First-principles data

Calculations on trigonal ordered AlSb0.25As0.75 in P3m1 with PET-MAD-S 1.6 (machine-learned potential) yield an isotropic shear modulus μ (Hill approximation) of 35.42 GPa, a Young's modulus (Voigt–Reuss–Hill average) of 89.60 GPa, a C11 of 112.8 GPa, a C12 of 43.14 GPa, a C13 of 30.57 GPa and a C33 of 138.1 GPa.
Calculations on trigonal WTiTa2C2N2 in P3m1 (1/1 superlattice) with PET-OMat-S (machine-learned potential) yield an isotropic shear modulus μ (Hill approximation) of 154.4 GPa, a Young's modulus (Voigt–Reuss–Hill average) of 393.3 GPa, a C11 of 460.6 GPa, a C12 of 131.7 GPa, a C13 of 226.7 GPa and a C33 of 562.3 GPa.
Calculations on monoclinic PtTiSiGe in Pm (1/1 superlattice) with PET-OMAD-S (machine-learned potential) yield an isotropic shear modulus μ (Hill approximation) of 50.41 GPa, a Young's modulus (Voigt–Reuss–Hill average) of 135.6 GPa, a maximum phonon frequency at Γ (simulation cell) of 370.5 cm^-1, a polycrystalline Poisson's ratio ν (Hill average) of 0.345, a longitudinal wave velocity of the polycrystalline aggregate of 4.840 km s⁻¹ and a transverse sound velocity vt of the polycrystalline aggregate of 2.355 km s⁻¹.
With PET-OMAD-S (machine-learned potential), we obtain for monoclinic Ga3Al3P2As2Sb2 in Pm (1/1 superlattice) an isotropic shear modulus μ (Hill approximation) of 33.19 GPa and a Young's modulus (Voigt–Reuss–Hill average) of 84.37 GPa.
Calculations on monoclinic Fe2PdPtNi4 intermetallic in Pm (2/2 superlattice) with EAM (force field) yield an isotropic shear modulus μ (Hill approximation) of 54.31 GPa, a Young's modulus (Voigt–Reuss–Hill average) of 146.8 GPa, a polycrystalline Poisson's ratio ν (Hill average) of 0.351, a longitudinal wave velocity of the polycrystalline aggregate of 4.580 km s⁻¹, a transverse sound velocity vt of the polycrystalline aggregate of 2.194 km s⁻¹ and a θD from the mean sound velocity of 321.5 K.
With EAM (force field), we obtain for orthorhombic ZrTiTa2W2 intermetallic in Pmma (1/1 superlattice) an isotropic shear modulus μ (Hill approximation) of 77.20 GPa and a Young's modulus (Voigt–Reuss–Hill average) of 203.3 GPa.
With PET-OMAD-S (machine-learned potential), we obtain for Cs2CdPbBr6 in P4/mmm (1 + 1 superlattice) an isotropic shear modulus μ (Hill approximation) of 9.19 GPa, a Young's modulus (Voigt–Reuss–Hill average) of 24.33 GPa, a polycrystalline Poisson's ratio ν (Hill average) of 0.323, a longitudinal wave velocity of the polycrystalline aggregate of 2.708 km s⁻¹, a transverse sound velocity vt of the polycrystalline aggregate of 1.384 km s⁻¹ and a θD from the mean sound velocity of 138.7 K.
With MACE-MPA-0 (machine-learned potential), we obtain for orthorhombic LaThZn4 intermetallic in Pmmm (1/1 superlattice) an isotropic shear modulus μ (Hill approximation) of 28.62 GPa, a Young's modulus (Voigt–Reuss–Hill average) of 72.63 GPa, a polycrystalline Poisson's ratio ν (Hill average) of 0.269, a longitudinal wave velocity of the polycrystalline aggregate of 3.381 km s⁻¹, a transverse sound velocity vt of the polycrystalline aggregate of 1.901 km s⁻¹ and a θD from the mean sound velocity of 224.4 K.
With MACE-MPA-0 (machine-learned potential), we obtain for trigonal YLuO3 (yttrium lutetium oxide) in P3m1 (1/1 superlattice) an isotropic shear modulus μ (Hill approximation) of 49.02 GPa, a Young's modulus (Voigt–Reuss–Hill average) of 133.1 GPa, a maximum phonon frequency at Γ (simulation cell) of 493.3 cm^-1, a polycrystalline Poisson's ratio ν (Hill average) of 0.357, a longitudinal wave velocity of the polycrystalline aggregate of 5.316 km s⁻¹ and a transverse sound velocity vt of the polycrystalline aggregate of 2.506 km s⁻¹.
Calculations on monoclinic CoPdPtNi2 intermetallic in Pm (1/1 superlattice) with PET-OMat-S (machine-learned potential) yield an isotropic shear modulus μ (Hill approximation) of 84.87 GPa, a Young's modulus (Voigt–Reuss–Hill average) of 222.3 GPa, a polycrystalline Poisson's ratio ν (Hill average) of 0.310, a longitudinal wave velocity of the polycrystalline aggregate of 5.011 km s⁻¹, a transverse sound velocity vt of the polycrystalline aggregate of 2.630 km s⁻¹ and a θD from the mean sound velocity of 373.1 K.
With PET-OMat-S (machine-learned potential), we obtain for Hf3Zr3C2N2 in Pm (1 + 1 superlattice) an isotropic shear modulus μ (Hill approximation) of 91.43 GPa and a Young's modulus (Voigt–Reuss–Hill average) of 232.2 GPa.
With MACE-MPA-0 (machine-learned potential), we obtain for tetragonal HfTiPdZn intermetallic in P4/mmm (2/2 superlattice) an isotropic shear modulus μ (Hill approximation) of 33.50 GPa, a Young's modulus (Voigt–Reuss–Hill average) of 91.33 GPa, a C11 of 129.7 GPa, a C12 of 111.5 GPa, a C13 of 97.65 GPa and a C33 of 130.8 GPa.
With MACE-MPA-0 (machine-learned potential), we obtain for trigonal Cu2AlInO4 (copper aluminum indium oxide) in P3m1 (1/1 superlattice) an isotropic shear modulus μ (Hill approximation) of 13.07 GPa, a Young's modulus (Voigt–Reuss–Hill average) of 37.73 GPa, a C11 of 153.9 GPa, a C12 of 98.74 GPa, a C13 of 85.96 GPa and a C33 of 155.3 GPa.
Calculations on AlInGaP3 in Pc (2 + 2 superlattice) with MACE-MPA-0 (machine-learned potential) yield an isotropic shear modulus μ (Hill approximation) of 38.47 GPa and a Young's modulus (Voigt–Reuss–Hill average) of 99.72 GPa.
Calculations on CoPt in P4/nmm (2 + 2 superlattice) with EAM (force field) yield an isotropic shear modulus μ (Hill approximation) of 66.15 GPa, a Young's modulus (Voigt–Reuss–Hill average) of 180.2 GPa, a polycrystalline Poisson's ratio ν (Hill average) of 0.362, a longitudinal wave velocity of the polycrystalline aggregate of 4.331 km s⁻¹, a transverse sound velocity vt of the polycrystalline aggregate of 2.013 km s⁻¹ and a θD from the mean sound velocity of 287.6 K. Experimentally, CoPt (phase not stated) has a Young's modulus of 196.13 GPa (tempered after quenching, partly ordered).
Calculations on PtPdSe4 in P2/m with PET-MAD-S 1.6 (machine-learned potential) (remark: doubtful: it relaxed to a cell whose proportions differ from the given one's by over 8%) yield an isotropic shear modulus μ (Hill approximation) of 19.55 GPa and a Young's modulus (Voigt–Reuss–Hill average) of 48.03 GPa.
With MACE-MPA-0 (machine-learned potential), we obtain for trigonal BaSrCd4As4 (barium strontium cadmium arsenide) in P-3m1 (1/1 superlattice) an isotropic shear modulus μ (Hill approximation) of 24.96 GPa, a Young's modulus (Voigt–Reuss–Hill average) of 64.02 GPa, a C11 of 91.91 GPa, a C12 of 34.48 GPa, a C13 of 30.23 GPa and a C33 of 72.22 GPa.
Calculations on monoclinic PtPdGeSi in Pm (1/1 superlattice) with PET-OMat-S (machine-learned potential) yield an isotropic shear modulus μ (Hill approximation) of 51.12 GPa, a Young's modulus (Voigt–Reuss–Hill average) of 137.0 GPa and a maximum phonon frequency at Γ (simulation cell) of 364.4 cm^-1.
With MACE-MPA-0 (machine-learned potential), we obtain for triclinic Ni2Co2SiGe3 in P1 (2/2 superlattice) an isotropic shear modulus μ (Hill approximation) of 67.80 GPa, a Young's modulus (Voigt–Reuss–Hill average) of 176.8 GPa, a polycrystalline Poisson's ratio ν (Hill average) of 0.304, a longitudinal wave velocity of the polycrystalline aggregate of 5.619 km s⁻¹, a transverse sound velocity vt of the polycrystalline aggregate of 2.983 km s⁻¹ and a θD from the mean sound velocity of 420.9 K.
With SevenNet-0 (machine-learned potential), we obtain for monoclinic MgNa2GeO4 in C2/m an isotropic shear modulus μ (Hill approximation) of 67.86 GPa, a Young's modulus (Voigt–Reuss–Hill average) of 168.3 GPa and a maximum phonon frequency at Γ (simulation cell) of 571.0 cm^-1.
With SevenNet-l3i5 (machine-learned potential), we obtain for monoclinic ZnMgSi2O6 in Cm (1/1 superlattice) an isotropic shear modulus μ (Hill approximation) of 48.01 GPa, a Young's modulus (Voigt–Reuss–Hill average) of 130.8 GPa, a maximum phonon frequency at Γ (simulation cell) of 914.8 cm^-1, a polycrystalline Poisson's ratio ν (Hill average) of 0.362, a longitudinal wave velocity of the polycrystalline aggregate of 7.367 km s⁻¹ and a transverse sound velocity vt of the polycrystalline aggregate of 3.427 km s⁻¹.
With SevenNet-l3i5 (machine-learned potential), we obtain for tetragonal Cd4MgZnN4 (cadmium magnesium zinc nitride) in P4/nmm (2/2 superlattice) an isotropic shear modulus μ (Hill approximation) of 24.93 GPa and a Young's modulus (Voigt–Reuss–Hill average) of 68.06 GPa.
Calculations on monoclinic AlGa3P2Sb2 in Cm with PET-OMat-S (machine-learned potential) yield an isotropic shear modulus μ (Hill approximation) of 35.65 GPa, a Young's modulus (Voigt–Reuss–Hill average) of 88.33 GPa, a polycrystalline Poisson's ratio ν (Hill average) of 0.239, a HV (empirical estimate) of 5.383 GPa, a longitudinal wave velocity of the polycrystalline aggregate of 4.829 km s⁻¹ and a transverse sound velocity vt of the polycrystalline aggregate of 2.828 km s⁻¹.
Calculations on tetragonal Sr2Ba2TeSe3 in P4mm (2/2 superlattice) with PET-OMat-S (machine-learned potential) yield an isotropic shear modulus μ (Hill approximation) of 21.49 GPa, a Young's modulus (Voigt–Reuss–Hill average) of 53.48 GPa, a polycrystalline Poisson's ratio ν (Hill average) of 0.244, a longitudinal wave velocity of the polycrystalline aggregate of 3.696 km s⁻¹, a transverse sound velocity vt of the polycrystalline aggregate of 2.150 km s⁻¹ and a θD from the mean sound velocity of 214.4 K.